{"formula": "C20H20MnN6O10", "sg": "P-1", "xc": "r2SCAN+rVV10", "nearest neighbours (C–C) [Å]": 1.36, "nearest neighbours (Mn–N) [Å]": 2.16}
{"formula": "InMoO4", "sg": "P-3m1", "xc": "r2SCAN+U", "shear modulus [GPa]": 17.0, "Young's modulus [GPa]": 44.6, "Poisson ratio": 0.31, "density [g/cm³]": 4.20, "hydrostatic bulk modulus [GPa]": 33.8, "universal anisotropy index": 1.0}
{"formula": "Ti6NS2", "sg": "C2/m", "xc": "DFT-r2SCAN", "interband ε2 (0.5 eV)": 68, "interband ε2 (0.75 eV)": 57, "interband ε2 (1 eV)": 45, "interband ε2 (1.25 eV)": 35, "interband ε2 (1.5 eV)": 30, "interband ε2 (2 eV)": 22}
{"formula": "Y8CuGe5", "sg": "I-4", "xc": "DFT-r2SCAN", "states at the Fermi level per eV per atom of its element (Y 4d)": 0.56, "states at the Fermi level per eV per atom of its element (Cu 3d)": 0.041, "states at the Fermi level per eV per atom of its element (Ge 4s)": 0.011, "states at the Fermi level per eV per atom of its element (Ge 4p)": 0.11}
{"formula": "CaRh6Bi4 intermetallic", "sg": "P-6m2", "xc": "DFT-r2SCAN", "plasma frequency [eV]": 2.89, "rms Fermi velocity [×10⁵ m/s]": 3.66, "resistivity times mean free path [×10⁻¹⁶ Ω m²]": 22.9, "lowest plasma frequency [eV]": 2.77, "highest plasma frequency [eV]": 3.12, "resistivity times mean free path along best axis [×10⁻¹⁶ Ω m²]": 20.6}
{"formula": "ScZrPdIn intermetallic", "sg": "P4mm", "xc": "DFT-r2SCAN", "electrons per atom (filled shells, Sc 3d)": 1.8, "band centre from the Fermi level (filled shells, Sc 3d) [eV]": -2.21, "electrons per atom (filled shells, Zr 4d)": 3.0, "band centre from the Fermi level (filled shells, Zr 4d) [eV]": -1.79, "electrons per atom (filled shells, Pd 4d)": 9.2, "band centre from the Fermi level (filled shells, Pd 4d) [eV]": -3.76}
{"formula": "Ti2Ag intermetallic", "sg": "I4/mmm", "xc": "DFT-r2SCAN", "permittivity at 633 nm (ε1)": -1.1, "permittivity at 633 nm (ε2)": 29}
{"formula": "MgAtBr", "sg": "C2/m", "xc": "r2SCAN+rVV10", "nearest neighbours (Mg–Br) [Å]": 2.67, "nearest neighbours (Mg–At) [Å]": 2.99}